Crystal  Space group  System  Method  Calculated E_gap [eV]
BaCN2  R-3m  ε_biax = +1% in the (0001) plane  evGW0@r2SCAN  4.55